Computed values

strontium germanide (Sr5Ge3) (space group I4/mcm) by HISS => DOS within ~0.4 eV of EF 0.325 states/eV per atom
BaPdP (space group P213) by r²SCAN+D3(BJ)+SOC => DOS within ~0.4 eV of EF 0.412 states/eV per atom
xifengite (Fe5Si3), gallium dopant on an iron site (Ga_Fe) (15-fold site), 1/20 substitution by r2SCAN => DOS within ~0.4 eV of EF 0.629 states/eV per atom, DOS spin polarization near EF -54.29 %, max. atomic spin moment ms 2.329 μB
HfNbTi3C5 (space group I4mm) by HSE06 => DOS within ~0.4 eV of EF 0.162 states/eV per atom
scandium nickel phosphide (Sc3Ni4P4) (space group C2/m), neutral phosphorus monovacancy (V_P) (6-fold site), periodic cell with 33 atoms by HSE06 => DOS within ~0.4 eV of EF 0.271 states/eV per atom
Co-Ni-Cu-Al compound Co2NiCuAl4 (space group P4mm) by r2SCAN => DOS within ~0.4 eV of EF 0.329 states/eV per atom, DOS spin polarization near EF 23.67 %, max. atomic spin moment ms 0.533 μB
V-Au compound V5Au (space group P2/m) by r2SCAN => DOS within ~0.4 eV of EF 0.966 states/eV per atom, G_Hill 74.29 GPa, Hill Young's modulus EH 198.1 GPa, Hill-averaged Poisson ratio 0.333, longitudinal sound velocity vl (polycrystalline) 5.731 km s⁻¹, aggregate shear-wave velocity VS 2.866 km s⁻¹
platinum palladium germanide (Pt4Pd5Ge4) (space group P-1), neutral germanium monovacancy (V_Ge), periodic cell with 26 atoms by PBEsol => DOS within ~0.4 eV of EF 0.443 states/eV per atom
L12 TaRh3 by LDA => DOS within ~0.4 eV of EF 0.636 states/eV per atom
B2 NiAl (space group Pm-3m) by HSE03 => DOS within ~0.4 eV of EF 0.310 states/eV per atom
Fe-Ni-Zn compound FeNiZn2 (space group P4/mmm), gold dopant on a nickel site (Au_Ni), 1/8 substitution by r2SCAN => DOS within ~0.4 eV of EF 0.482 states/eV per atom, DOS spin polarization near EF -37.02 %, total spin magnetic moment of the cell 19.99 μB, max. atomic spin moment ms 2.842 μB
Rh2Zn4GeSi (space group P-6m2), platinum dopant on a rhodium site (Pt_Rh) (next to 3 Ge and 8 Zn), 1/8 substitution by BLYP => DOS within ~0.4 eV of EF 0.188 states/eV per atom